DFT results

With PW6B95-D3(BJ)//ωB97X-D3(BJ), we obtain for the reaction of Rh(CH2CHCH2)3 with HCl to form Rh(CH2CHCH2)2Cl and CH3CHCH2 in the gas phase (remark: the same calculation in ωB97M-V missed its lab check on activation energies) a singlet TS enthalpy relative to isolated reactants (T = 298 K) of 35.1 kJ/mol.

Calculations on the gas-phase reaction Zr(MeCp)(OiPr)3 → Zr(MeCp)(OH)(OiPr)2 + propene with ωB97M-V//PBE0-D3(BJ) (remark: not checked against measurements) yield an enthalpy of activation at 298 K (one step) of 264.2 kJ/mol, a G_TS − G_reactants at 298 K and 1 bar, single step of 262 kJ/mol, a G_TS − G_reactants at 500 K and 1 bar, single step of 261 kJ/mol and a G_TS − G_reactants at 700 K and 1 bar, single step of 260 kJ/mol.

Calculations on the gas-phase reaction Zn(N(CH3)2)(C2H5) → ZnH(N(CH3)2) + C2H4 with ωB97M(2)//PBE0-D3(BJ) (remark: the same calculation in ωB97M-V missed its lab check on main-group barriers) yield an activation enthalpy at 298 K (one step) of 202.1 kJ/mol.

Calculations on the gas-phase reaction Ru(EtCp)(dmpd) + HF → Ru(EtCp)F + Hdmpd (dmpd: 2,4-dimethylpentadienyl) with ωB97M-V//PBE0-D3(BJ) (remark: not checked against measurements; the saddle lies below the separated products; the barrier from the reactants' complex may be much higher) yield an enthalpy of activation, ΔH‡, at T = 298 K for a single step, with separated reactants as the zero of enthalpy of 71.5 kJ/mol, a single-step Gibbs energy of the transition state relative to separated reactants at 298 K and 1 bar of 114 kJ/mol, a single-step Gibbs energy of the transition state relative to separated reactants at 500 K and 1 bar of 144 kJ/mol and a single-step Gibbs energy of the transition state relative to separated reactants at 700 K and 1 bar of 174 kJ/mol.

Calculations on the gas-phase protolysis SiF4 + HCl → SiClF3 + HF with r2SCAN-D4//ωB97X-D3(BJ) (remark: the same calculation in ωB97M-V missed its lab check on activation energies) yield a singlet TS enthalpy relative to isolated reactants (T = 298 K) of 138.9 kJ/mol.

With r2SCAN-D4//ωB97X-D3(BJ), we obtain for the gas-phase ligand-exchange reaction Si(CH3)4 + SiH2Cl2 → SiCl(CH3)3 + SiH2ClCH3 (remark: not checked against measurements) a singlet TS enthalpy relative to isolated reactants (T = 298 K) of 219.6 kJ/mol.

With ωB97M-V//PBE0-D3(BJ), we obtain for the gas-phase reaction BiH2(OEt) → BiH2(OH) + C2H4 (remark: not checked against measurements) an enthalpy of activation at 298 K (one step) of 253.9 kJ/mol, a G_TS − G_reactants at 298 K and 1 bar, single step of 252 kJ/mol, a G_TS − G_reactants at 500 K and 1 bar, single step of 250 kJ/mol and a G_TS − G_reactants at 700 K and 1 bar, single step of 249 kJ/mol.

With CCSD(T)//ωB97X-D3(BJ), we obtain for the addition reaction MoO2I2 + HI → MoO(OH)I3 in the gas phase (remark: not checked against measurements; part of the path wasn't followed, so the barrier may be higher; its basis overbinds saddles with such heavy atoms, so the barrier is probably too low) a singlet TS enthalpy relative to isolated reactants (T = 298 K) of 57.4 kJ/mol.

With ωB97M-V//ωB97X-D3(BJ), we obtain for the gas-phase abstraction Ru(cymene)(tmm) + OH → Ru(cyclo[C(CH(CH2)(CH3))CHCHC(CH3)CHCH])(tmm) + H2O (cymene: p-cymene, tmm: trimethylenemethane) (remark: this method missed its lab check on activation energies) a ΔH‡(298 K) relative to separated reactants on the doublet surface of -5.9 kJ/mol.

With PBE0-D3(BJ)//ωB97X-D3(BJ), we obtain for the gas-phase reaction Al(CH3CH(CH3)O)(CH3)2 + HOSiH2OSiH2OH → Al(OSiH2OSiH2OH)(CH3CH(CH3)O)(CH3) + CH4 (second reactant: a molecular model of a pair of neighbouring silanols; surface modeled: silica) (remark: not checked against measurements; a proton relay through the neighboring OH wasn't searched, and can be far lower) a singlet TS enthalpy relative to isolated reactants (T = 298 K) of -67.6 kJ/mol.

Calculations on the gas-phase reaction BiH2(iBu) → BiH + isobutane with CCSD(T)//PBE0-D3(BJ) (remark: not checked against measurements; the products need a change of spin) yield an enthalpy of activation at 298 K (one step) of 142.1 kJ/mol.

Calculations on the gas-phase protolysis MoOF4 + HN(CH3)2 → MoO(N(CH3)2)F3 + HF with r2SCAN-D4//ωB97X-D3(BJ) (remark: the same calculation in ωB97M-V missed its lab check on activation energies) yield a singlet TS enthalpy relative to isolated reactants (T = 298 K) of 17.7 kJ/mol.

With r2SCAN-D4//ωB97X-D3(BJ), we obtain for the MoO2(N(CH3)2)Cl + SiH3Cl channel of the bimolecular gas-phase MoO2Cl2 + SiH3N(CH3)2 reaction (remark: not checked against measurements) a singlet TS enthalpy relative to isolated reactants (T = 298 K) of 16.7 kJ/mol.

With CCSD(T)//PBE0-D3(BJ), we obtain for the gas-phase reaction Hf(MeCp)(NMe2)3 → Hf(MeCp)H(NMe2)2 + MeN=CH2 (remark: not checked against measurements) an enthalpy of activation at 298 K (one step) of 190.4 kJ/mol.

With PW6B95-D3(BJ)//ωB97X-D3(BJ), we obtain for gas-phase CH4 activation by CuCl through oxidative addition to yield CuH(CH3)Cl (remark: the same calculation in ωB97M-V missed its lab check on activation energies) an enthalpy of activation at 298 K (triplet pathway, from separated reactants) of 339.0 kJ/mol.

Calculations on the gas-phase reaction PH2(NiPr2) → PH2(NHiPr) + propene with PBE0-D3(BJ) (remark: not checked against measurements) yield an enthalpy of activation at 298 K (one step) of 274.2 kJ/mol and an entropy of activation at 298 K and 1 bar (one step) of 1 J/(mol K).

With r2SCAN-D4//ωB97X-D3(BJ), we obtain for the gas-phase silylation Mo(CH2CHCH2)Cp(CO)2 + SiH4 → Mo(SiH3)Cp(CO)2 + CH3CHCH2 (remark: not checked against measurements; part of the path wasn't followed, so the barrier may be higher) a singlet TS enthalpy relative to isolated reactants (T = 298 K) of 106.7 kJ/mol.

With optB88-vdW//PBE0-D3(BJ), we obtain for the gas-phase reaction Al(N(CH3)2)2(EtCp) → AlH(N(CH3)2)(EtCp) + CH3NCH2 (remark: the same calculation in ωB97M-V missed its lab check on main-group barriers) an activation enthalpy at 298 K (one step) of 144.9 kJ/mol.

Calculations on the gas-phase ligand-exchange reaction MoO2Br2 + Al(C2H5)3 → MoO2(C2H5)Br + Al(C2H5)2Br with r2SCAN-D4//ωB97X-D3(BJ) (remark: not checked against measurements) yield a singlet TS enthalpy relative to isolated reactants (T = 298 K) of -50.9 kJ/mol.

With ωB97M-V//PBE0-D3(BJ) in PySCF, we obtain for the gas-phase reaction SiHCl3 → SiCl2 + HCl (remark: this method missed its lab check on main-group barriers) an activation enthalpy at 298 K (one step) of 290.2 kJ/mol.

With PW6B95-D3(BJ)//ωB97X-D3(BJ), we obtain for the gas-phase reaction MoOCl4 + Si(OOH)(OSiH3)3 → MoO(OOSi(OSiH3)3)Cl3 + HCl (second reactant: a molecular model of a hydroperoxide; surface modeled: silica) (remark: not checked against measurements) a singlet TS enthalpy relative to isolated reactants (T = 298 K) of 7.5 kJ/mol.

Calculations on the gas-phase reaction Si(NiPr2)(OMe)3 → SiH(OMe)3 + iPrN=CMe2 with ωB97M(2)//PBE0-D3(BJ) (remark: not checked against measurements) yield an enthalpy of activation at 298 K (one step) of 287.5 kJ/mol.

Calculations on the gas-phase reaction SiMe3(OiPr) → SiHMe3 + Me2CO with PBE0-D3(BJ) (remark: not checked against measurements) yield an enthalpy of activation at 298 K (one step) of 279.0 kJ/mol and an entropy of activation at 298 K and 1 bar (one step) of -10 J/(mol K).

Calculations on the gas-phase reaction Cu(OtBu) → Cu(OH) + Me2C=CH2 with PBE0-D3(BJ) (remark: not checked against measurements) yield an enthalpy of activation at 298 K (one step) of 210.6 kJ/mol and an entropy of activation at 298 K and 1 bar (one step) of 2 J/(mol K).